| Compound | Space group | Case | Functional | Remark | ω_max(Γ) [cm-1] |
|---|---|---|---|---|---|
| HfBi2MgO6 | R3 | +3% shear strain between [11-20] and [0001] | HSE | without LO-TO splitting | 704 |
| Ta2O5 (tantala) | Cmmm | +1% biaxial strain in the (001) plane | r²SCAN | without LO-TO splitting | 816 |
| IrPS | P2_13 | - | r²SCAN | without LO-TO splitting | 473 |
| ZnMoNbTi | P4mm | -1% uniaxial strain along [001] | HSE | without LO-TO splitting | 288 |
| Al2PtMo | P4/mmm | - | HSEsol+SOC | without LO-TO splitting | 354 |
| Ga5In3Se5S3 | P3m1 | at 4 GPa | PET-MAD-S 1.6+D3(BJ) (machine-learned potential) | without LO-TO splitting | 341 |
| NiRhF6 | R-3 | -2.4% biaxial strain in the (0001) plane | PET-OMat-S (machine-learned potential) | without LO-TO splitting | 591 |
| SbN9 | R-3 | at 8 GPa | rVV10 | without LO-TO splitting | 2141 |
| LaKSe2 | P-3m1 | - | r²SCAN | without LO-TO splitting | 178 |
| MnCuZn6 | P4/mmm | +2% biaxial strain in the (001) plane | HSE | without LO-TO splitting | 203 |
| RuLaBa2O6 | R-3 | +2% uniaxial strain along [0001], other dimensions held | PET-OMat-S+D3(BJ) (machine-learned potential) | not the ground state; without LO-TO splitting | 705 |
| Sn5Mg | Cmmm | - | r²SCAN | without LO-TO splitting | 146 |
| NbY2KO6 | C2/m | on the lattice of KLa2NbO6 | MACE-MPA-0 (machine-learned potential) | without LO-TO splitting | 733 |
| PtRuO4 | Cmmm | - | r²SCAN | without LO-TO splitting | 734 |
| PtNb2 | I4/mcm | at 6 GPa | r²SCAN | without LO-TO splitting | 277 |
| Pd2SrAs2 | I4/mmm | - | r²SCAN | without LO-TO splitting | 198 |